Computed values

a-Si3N4 slab terminated by NH2 (4.3 nm⁻²) and NH (4.3 nm⁻²), MoCl5 adsorbed on a full inhibitor layer of dichlorodimethylsilane (bound by SiMe2Cl2 + H* → SiC2H6Cl* + HCl; 2.6 per nm²), less one molecule per cell,, surface cell area 1.16 nm², p = 10 Pa by transition-state theory on r²SCAN+rVV10 (remark: not checked against measurements; one patch of a glass that a learned potential made; the slab has a lower form; with estimated vibrations) → log₁₀ of the equilibrium fractional surface coverage of the undissociated molecule at 400 °C, reactions excluded -6.1
hydroxyl-covered (-111) face of monoclinic-phase HfO2 with 2.3 singly coordinated and 2.3 bridging OH species per nm², tetrakis(dimethylamido)hafnium adsorbed, surface cell area 1.31 nm², p = 10 Pa by transition-state theory on ωB97M-V//r²SCAN+rVV10 (remark: not checked against measurements) → log₁₀ of the equilibrium fractional surface coverage of the undissociated molecule at 250 °C, reactions excluded 0.0
a-SiO2 with a surface OH coverage of 4.1 per nm², bis(ethylcyclopentadienyl)ruthenium adsorbed on a full inhibitor layer of bis(dimethylamino)dimethylsilane (bound by SiMe2(NMe2)2 + H* → SiC4H12N* + C2H7N; 2.1 per nm²), surface cell area 1.45 nm², p = 10 Pa by transition-state theory on r²SCAN+rVV10 (remark: not checked against measurements; one patch of a glass that a learned potential made; the slab has a lower form; with estimated vibrations) → log₁₀ of the equilibrium fractional surface coverage of the undissociated molecule at 250 °C, reactions excluded -7.6
clean Cu(111), (cyclopentadienyl)tris(dimethylamido)hafnium adsorbed on a full inhibitor layer of methanethiol (bound by MeSH → CH3S* + ½ H2; 6.1 per nm²), surface cell area 1.48 nm², p = 10 Pa by transition-state theory on rev-vdW-DF2//r²SCAN+rVV10 (remark: not checked against measurements; with estimated vibrations) → log₁₀ of the equilibrium fractional surface coverage of the undissociated molecule at 250 °C, reactions excluded -10.0
clean Ru(0001), (cyclopentadienyl)tris(dimethylamido)hafnium adsorbed on a full inhibitor layer of trimethylamine (bound by NMe3 → C3H8N* + ½ H2; 3.2 per nm²), less one molecule per cell,, surface cell area 1.57 nm², p = 10 Pa by transition-state theory on optB88-vdW//r²SCAN+rVV10 (remark: not checked against measurements; with estimated vibrations) → log₁₀ of the equilibrium fractional surface coverage of the undissociated molecule at 250 °C, reactions excluded -4.7
bare W(110), (diisopropylamino)silane adsorbed on a full inhibitor layer of butanethiol (bound by BuSH → C4H9* + S* + ½ H2; 2.7 per nm²), 1.48 nm² cell, gas at 10 Pa by transition-state theory on rev-vdW-DF2//r²SCAN+rVV10 (remark: not checked against measurements; the inhibitors move aside, over an unknown barrier; with estimated vibrations) → log₁₀ of the equilibrium fractional surface coverage of the undissociated molecule at 250 °C, reactions excluded -3.0
pristine TiN(100), tricarbonyl(trimethylenemethane)ruthenium adsorbed on a full inhibitor layer of butyltrihydroxysilane (bound by Si(nBu)(OH)3 → SiC4H11O3* + ½ H2; 5.6 per nm²), less one molecule per cell,, surface cell area 1.78 nm², p = 10 Pa by transition-state theory on r²SCAN+rVV10 (remark: not checked against measurements; with estimated vibrations) → log₁₀ of the equilibrium fractional surface coverage of the undissociated molecule at 250 °C, reactions excluded -8.1
clean Mo(110), trimethylindium adsorbed on a full inhibitor layer of aniline (bound by aniline → C6H6N* + ½ H2; 2.6 per nm²), surface cell area 1.54 nm², p = 10 Pa by transition-state theory on optB88-vdW//r²SCAN+rVV10 (remark: not checked against measurements; its electronic state is in doubt; with estimated vibrations) → log₁₀ of the equilibrium fractional surface coverage of the undissociated molecule at 250 °C, reactions excluded -5.1
amorphous MoO3 with 4.1 OH/nm² (model of the native oxide on Mo), HfCl4 adsorbed on a full inhibitor layer of (dimethylamino)trimethylsilane (bound by SiMe3(NMe2) + H* → SiC3H9* + C2H7N; 2.7 per nm²), surface cell area 1.46 nm², p = 10 Pa by transition-state theory on r²SCAN+rVV10 (remark: not checked against measurements; one patch of a glass that a learned potential made; with estimated vibrations) → log₁₀ of the equilibrium fractional surface coverage of the undissociated molecule at 250 °C, reactions excluded -4.1
Si(110), with one H on each top Si atom, SiHCl3 adsorbed, 1.25 nm² cell, gas at 10 Pa by transition-state theory on HSE06-D3(BJ)//r²SCAN+rVV10 (remark: not checked against measurements) → log₁₀ of the equilibrium fractional surface coverage of the undissociated molecule at 250 °C, reactions excluded -8.7
a-Al2O3 with a surface OH coverage of 7.2 per nm², MoO2Cl2 adsorbed on a full inhibitor layer of 1,2-ethanedithiol (bound by ethanedithiol + OH* → C2H5S2* + H2O; 2.7 per nm²), surface cell area 1.11 nm², p = 10 Pa by transition-state theory on optB88-vdW//r²SCAN+rVV10 (remark: not checked against measurements; one patch of a glass that a learned potential made; the slab has a lower form; with estimated vibrations) → log₁₀ of the equilibrium fractional surface coverage of the undissociated molecule at 400 °C, reactions excluded -6.8
Co native oxide surface model: wurtzite CoO(0001), 5.7 OH/nm², all bridging, MoCl5 adsorbed, surface cell area 1.40 nm², p = 10 Pa by transition-state theory on HSE06-D3(BJ)//r²SCAN+rVV10 (remark: not checked against measurements; includes a rearrangement of the surface) → log₁₀ of the equilibrium fractional surface coverage of the undissociated molecule at 250 °C, reactions excluded 0.0
hydroxylated m-ZrO2(-111) surface (4.5 bridging OH/nm²), tetrakis(ethylmethylamido)hafnium adsorbed, surface cell area 1.33 nm², p = 10 Pa by transition-state theory on r²SCAN+rVV10 (remark: not checked against measurements; includes a rearrangement of the surface) → log₁₀ of the equilibrium fractional surface coverage of the undissociated molecule at 250 °C, reactions excluded -0.2
clean Co(0001), bis(ethylcyclopentadienyl)ruthenium adsorbed on a full inhibitor layer of butanethiol (bound by BuSH → C4H9S* + ½ H2; 6.1 per nm²), surface cell area 1.47 nm², p = 10 Pa by transition-state theory on optB88-vdW//r²SCAN+rVV10 (remark: not checked against measurements; with estimated vibrations) → log₁₀ of the equilibrium fractional surface coverage of the undissociated molecule at 250 °C, reactions excluded -8.6
bare C54-phase TiSi2(001), tricarbonyl(trimethylenemethane)ruthenium adsorbed on a full inhibitor layer of butanal (bound by butanal → C4H7O* + H*; 3.8 per nm²), surface cell area 1.57 nm², p = 10 Pa by transition-state theory on rev-vdW-DF2//r²SCAN+rVV10 (remark: not checked against measurements; the inhibitors move aside, over an unknown barrier; the slab has a lower form; with estimated vibrations) → log₁₀ of the equilibrium fractional surface coverage of the undissociated molecule at 250 °C, reactions excluded -8.9